DFT results

Formula	Space group	System	Method	Remark	Result
4H-SiC	-	Re incorporated on the Si sublattice, Si(h) site, total magnetization 1 μ_B (q = 0) and 0 μ_B (q = -1)	HISS	such values missed their lab check	photoluminescence linewidth at 0 K for recombination of a valence-band hole with the defect in charge state -1 0.33 eV
diamond cubic Si	Fd-3m	Ni interstitial neighboring a S substitutional, spin magnetic moments of 1 and 0 μB in charge states +1 and 0, respectively, metastable in charge state +1	DD-r²SCAN	it has rearranged away from the named sites; such values missed their lab check	free-to-bound emission linewidth at 0 K (electron capture in charge state +1) 0.12 eV; photoluminescence linewidth at 0 K for recombination of a valence-band hole with the defect in charge state 0 0.12 eV
monoclinic HfO2	P21/c	C interstitial, spin magnetic moments of 1 and 0 μB in charge states -1 and -2, respectively, metastable in charge state -1	HISS	one charge is never the lowest (negative U); such values missed their lab check	free-to-bound emission linewidth at 0 K (electron capture in charge state -1) 0.53 eV
CuAu-I ordered In0.5Ga0.5As	-	Pt incorporated on the Ga sublattice, net spin moment: 1 μB for charge 0, 0 μB for charge -1	HSE06	such values missed their lab check	photoluminescence linewidth at 0 K for recombination of a valence-band hole with the defect in charge state -1 0.10 eV
zinc-blende Si0.5Ge0.5	-	Ge monovacancy, chemically ordered alloy, total spin moment of 1 μ_B in the -1 charge state and 2 μ_B in the -2 charge state	DD-r²SCAN	the same atoms are lower as another defect; the spin is unsure; such values missed their lab check	free-to-bound emission linewidth at 0 K (electron capture in charge state -1) 0.10 eV; photoluminescence linewidth at 0 K for recombination of a valence-band hole with the defect in charge state -2 0.09 eV
beta-Si3N4	P63/m	N monovacancy neighboring a Si antisite on the N site, 3-fold Si-coordinated N site (mean distance 1.73 Å) and 3-fold Si-coordinated N site (mean distance 1.74 Å), total magnetic moment 1 μB for q = +1 and 0 μB for q = 0, metastable configuration for q = +1	DD-r²SCAN	such values missed their lab check	free-to-bound emission linewidth at 0 K (electron capture in charge state +1) 0.62 eV; photoluminescence linewidth at 0 K for recombination of a valence-band hole with the defect in charge state 0 0.53 eV
hexagonal GaN	-	Sr incorporated on the Ga sublattice, net spin moment: 1 μB for charge 0, 0 μB for charge -1	r2SCAN	such values missed their lab check	free-to-bound emission linewidth at 0 K (electron capture in charge state 0) 0.35 eV
α-Al2O3	-	C interstitial, net spin moment: 1 μB for charge -1, 0 μB for charge -2	HSE06	such values missed their lab check	photoluminescence linewidth at 0 K for recombination of a valence-band hole with the defect in charge state -2 0.69 eV
hexagonal La2O3	-	Al incorporated on the La sublattice, net spin moment: 1 μB for charge +1, 0 μB for charge 0	DD-r²SCAN	such values missed their lab check	free-to-bound emission linewidth at 0 K (electron capture in charge state +1) 0.48 eV
bixbyite In2O3	Ia-3	interstitial O, net spin moment: 1 μB for charge -1, 0 μB for charge -2	HISS	one charge is never the lowest (negative U); the host also self-traps holes; such values missed their lab check	photoluminescence linewidth at 0 K for recombination of a valence-band hole with the defect in charge state -2 0.45 eV
Si2N2O	Cmc21	vacancy of O, net spin 1 μB at charge -1 and 0 μB at charge -2	HSE06	a lower electronic state was found; such values missed their lab check	photoluminescence linewidth at 0 K for recombination of a valence-band hole with the defect in charge state -2 0.73 eV
zinc-blende GaAs	F-43m	Ru on Ga's site, net spin 0 μB at charge +1 and 1 μB at charge 0	r2SCAN	such values missed their lab check	free-to-bound emission linewidth at 0 K (electron capture in charge state +1) 0.11 eV; photoluminescence linewidth at 0 K for recombination of a valence-band hole with the defect in charge state 0 0.11 eV
ZnGaInO4	P2/m	Ir incorporated on the Ga sublattice, cation-ordered cell, M = 1 μB at charge +3, M = 0 μB at charge +2	HSE06	such values missed their lab check	free-to-bound emission linewidth at 0 K (electron capture in charge state +3) 0.46 eV
baddeleyite (ZrO2)	-	Re incorporated on the Zr sublattice, net spin moment: 1 μB for charge -2, 0 μB for charge -3	HISS	one charge is never the lowest (negative U); the spin is unsure; one vibration describes it poorly; the host also self-traps holes; such values missed their lab check	photoluminescence linewidth at 0 K for recombination of a valence-band hole with the defect in charge state -3 0.40 eV
C	Fd-3m	Mo on C's site, net spin 1 μB at charge +1 and 2 μB at charge 0	HSE06	such values missed their lab check	free-to-bound emission linewidth at 0 K (electron capture in charge state +1) 0.25 eV; photoluminescence linewidth at 0 K for recombination of a valence-band hole with the defect in charge state 0 0.14 eV
β-Ga2O3	-	interstitial Ga, net spin moment: 0 μB for charge +3, 1 μB for charge +2	HISS	one charge is never the lowest (negative U); the host also self-traps holes; such values missed their lab check	photoluminescence linewidth at 0 K for recombination of a valence-band hole with the defect in charge state +2 0.66 eV
α-quartz SiO2	P3221	N on O's site, net spin 2 μB at charge +1 and 1 μB at charge 0	HSE06	such values missed their lab check	free-to-bound emission linewidth at 0 K (electron capture in charge state +1) 0.74 eV
diamond-cubic Ge	Fd-3m	Fe on Ge's site, net spin 5 μB at charge -1 and 4 μB at charge -2	HSE06	such values missed their lab check	free-to-bound emission linewidth at 0 K (electron capture in charge state -1) 0.06 eV; photoluminescence linewidth at 0 K for recombination of a valence-band hole with the defect in charge state -2 0.06 eV